Simulation summary

rhombohedral TeSe2 [R-3m], H in an interstitial position (H(i)), in the growth that favours it most | r2SCAN+rVV10 with HSE06 band edges | formation energy with Fermi level in mid gap: 0.89 eV
monoclinic AgCr5S8 [P21/m], (001)-oriented surface, outermost layer Ag, subsurface 2 S, from the bulk band edges | r2SCAN meta-GGA | ionization energy: 4.65 eV
β-Ga2O3 [C2/m], N on O's site next to interstitial Ga | r2SCAN meta-GGA | metastable transition level above valence band (+3/+2): -0.40 eV | metastable transition level above valence band (+1/0): 2.85 eV
monoclinic ordered Sc2Se0.5S2.5 [C2/m], Nd substitutional on Sc (Nd(Sc)), site 4i at 0.18 0 0.12, in the growth that favours it most | r2SCAN with HSE06 band edges (remark: further charges may be stable) | formation energy with Fermi level in mid gap: 0.60 eV
monoclinic iodyl disulfate [P21/c], Cl substitutional on O (Cl(O)), site 4e at 0.08 0.67 0.68 | r2SCAN+rVV10 with HSE06 band edges | transition level above valence band (+1/0): 2.97 eV | transition level below conduction band (+1/0): 1.36 eV | transition level above valence band (0/-1): 3.29 eV | transition level below conduction band (0/-1): 1.05 eV
cubic ordered Cd0.875Zn0.125Te [F-43m], Zn vacancy hopping, ion charge: 2, path: the easiest | HSE06 on a learned potential's paths | migration barrier by its own sites alone: 2.03 eV
tetragonal SrGaAlTe4 [P4/nbm], (110)-oriented surface, outermost layer a half layer of Sr, subsurface Te | r2SCAN+rVV10 | surface energy: 0.45 J/m2
Ca4Bi2O [I4/mmm], (107) surface, ending in half a plane of CaBi2 over Ca, from the bulk band edges | HSE06 hybrid DFT | ionization energy: 3.69 eV
V3GeC [Cmcm], dilute Sr solute | r2SCAN meta-GGA (remark: it replaces Ge; with a chemical potential of -0.7 eV for the replaced atom) | heat of solution from its element: 4.90 eV
tetragonal PZT 50/50 [P4mm], neutral vacant O site (Va(O)), site 4d at 0.26 0.26 0.35, O-rich | r2SCAN meta-GGA | unrelaxed formation energy: 5.65 eV | change of net moment: 0.0 μB
Ga2GeTe [I-42d], (110) surface, ending in Ga over GeTe, from the bulk band edges | r2SCAN+rVV10 | ionization energy: 4.80 eV
AgCuHgSiSe4 [I-4], Hg vacancy, in the growth that favours it most | r2SCAN with HSE06 band edges (remark: further charges may be stable) | formation energy with Fermi level in mid gap: 1.23 eV
monoclinic potassium hexaiodotellurate [P21/c], Sr substitutional on K (Sr(K)) | r2SCAN+rVV10 with HSE06 band edges (remark: further charges may be stable) | emission width at 300 K (hole capture at charge 0): 0.44 eV
4H-SiC [P63mc], Ga on Si's site next to a vacancy of Si | HSE06 hybrid DFT (remark: Ga_Si–v_Si(-1) can rearrange into a lower defect; Ga_Si–v_Si can rearrange into a lower defect; v_Si can rearrange into a lower defect) | binding energy (positive if they attract) (Fermi level at mid-gap): -0.42 eV
Cu2GaAlSe2S2 [C2], (110) surface, ending in Cu over S, Cu, Se and Ga, from the bulk band edges | r2SCAN meta-GGA | ionization energy: 5.29 eV
tetragonal garnet calcium metagermanate, Cr substitutional on Ge (Cr(Ge)), site 4a at 0 0.25 0.12 | HSE06 hybrid DFT (remark: further charges may be stable) | transition level above valence band (+2/+1): 1.31 eV | transition level below conduction band (+2/+1): 3.27 eV | transition level above valence band (+1/0): 2.53 eV | transition level below conduction band (+1/0): 2.04 eV
orthorhombic Ag3NbSe2S2 [Cmm2], W substitutional on Nb (W(Nb)) | r2SCAN+rVV10 with HSE06 band edges | unpaired electrons (charge +1): 0.00 | unpaired electrons (charge 0): 1 | unpaired electrons (charge -1): 2
aluminum nitride, Zr substitutional on Al (Zr(Al)) | PBE0 | transition level above valence band (+1/0): 4.97 eV | transition level above valence band (0/-1): 5.64 eV
cubic strontium titanate, neutral vacant Sr site (Va(Sr)), Sr-rich | r2SCAN meta-GGA | unrelaxed formation energy: 10.34 eV | change of net moment: 0.0 μB
monoclinic NaGe6As6 [C2/m], (20-1)-oriented surface, outermost layer As, subsurface Ge | r2SCAN meta-GGA | outer atoms move out from slab middle (As): -0.01 Å
silicon, Sn diffusing interstitially, charge state +2 | HSE06 hybrid DFT (remark: In earlier runs, with structures that HSE06 relaxed itself, its barrier was 1.37 eV, so r2SCAN's may not suit this or the later methods) | migration barrier (in all three dimensions): 1.23 eV
triclinic ordered Ga0.5Al1.5O3 [P-1], (100)-oriented surface, outermost layer 2 O, subsurface 2 Al | r2SCAN meta-GGA | surface energy: 1.70 J/m2
CaPdIn [Pnma], (001) surface, ending in In over Pd | r2SCAN meta-GGA | surface energy: 1.12 J/m2
β-lanthanum scandium borate [R32], (10-11)-oriented surface, outermost layer O, subsurface O and B, from the bulk band edges | r2SCAN meta-GGA | electron affinity: 1.90 eV